La<sub>2</sub>Se<sub>2</sub>HF in P-6m2, No. 187 by SevenNet-l3i5 (machine-learned potential) → formation energy -2.3 eV atom⁻¹